{"formula": "InAlSc2Ga4O12", "sg": "P1, no. 1", "xc": "r²SCAN", "average volume per atom [Å³/atom]": 11}
{"formula": "rock-salt NaF", "sg": "Fm-3m", "case": "(001) surface, 13.9 Å film", "xc": "revPBE+D3(BJ)", "EA [eV]": 1.0}
{"formula": "MnK2PI", "sg": "Ima2, no. 46", "xc": "HSE", "remark": "not the ground state", "calculated maximum gap around the Fermi energy [eV]": 1.516, "calculated gap between the highest occupied and lowest unoccupied levels [eV]": 1.516, "highest spin moment of any atom [μB]": 4.237}
{"formula": "ZrNb3C4", "sg": "R-3m", "xc": "r²SCAN", "average DOS within approximately ±0.4 eV of the Fermi level [states/eV per atom]": 0.319}
{"formula": "MgSnAs2", "sg": "R3m", "case": "C substituting for As (next to 3 Mg and 1 Sn), 1 in 14", "xc": "PET-OMAD-S (machine-learned potential)", "energy of substitution [eV]": 2.6}
{"formula": "Zn2MgO3", "sg": "Imm2, no. 44", "case": "(010) face, film 9.8 angstroms in thickness", "xc": "GGA-PBE", "EA [eV]": 4.4}
{"formula": "wurtzite CdS", "case": "(10-10) face, film 3.6 angstroms in thickness", "measured": "CdS (P63mc): ionisation energy 7.21 eV", "xc": "GGA-PBEsol", "VBM depth below vacuum [eV]": 5.7}
{"formula": "Si2CGe", "sg": "Pmn21, no. 31", "case": "(100) face, film 8.5 angstroms in thickness", "xc": "revPBE+D3(BJ)", "remark": "doubtful: it includes the strain energy of another functional's geometry", "γ_surf [J/m2]": 1.5}
{"formula": "HfGeO4", "sg": "P2/c", "case": "(001) surface, 7.4 Å film", "xc": "HSEsol", "VBM depth below vacuum [eV]": 6.9}
{"formula": "Li2TaSbO6", "sg": "R-3", "xc": "GGA-PBE", "hole eff. mass (directional harmonic avg.) [m_0]": 2.371, "VRH shear modulus G [GPa]": 103.4, "aggregate Young's modulus Y (VRH) [GPa]": 252.1, "elastic stiffness constant C11 [GPa]": 273.6, "elastic stiffness constant C12 [GPa]": 58.34}
{"formula": "WSiGe", "sg": "Cmmm, no. 65", "xc": "RPBE", "calculated VBM–CBM gap [eV]": 0.0}
{"formula": "SnGeSi4", "sg": "Imm2, no. 44", "case": "(010) face, 6.1 Å film with H-terminated surfaces", "xc": "PW91", "VBM depth below vacuum [eV]": 4.6}
{"formula": "NiFeSi2", "sg": "Pmn21, no. 31", "case": "(010) face, film 5.3 angstroms in thickness", "xc": "MACE-MPA-0 (machine-learned potential)", "γ_surf [J/m2]": 2.5}
{"formula": "Cu", "sg": "Fm-3m", "xc": "GGA-PBE", "average DOS within approximately ±0.2 eV of the Fermi level [states/eV per atom]": 0.295, "⟨vF⟩ [10⁵ m/s]": 11.04}
{"formula": "Ga3InTe2S2", "sg": "P3m1, no. 156", "xc": "r2SCAN+D3(BJ)", "cell parameter a [angstrom]": 3.909, "c-axis length [angstrom]": 16.44}
{"formula": "HfO2", "sg": "Pca21", "case": "(100) surface, 5.2 Å film", "xc": "GGA-PBEsol", "nearest-neighbor distance averaged over all atoms [angstrom]": 1.964, "height difference between the highest and lowest nuclei in the film [angstrom]": 4.313, "minimum interatomic distance [angstrom]": 1.918}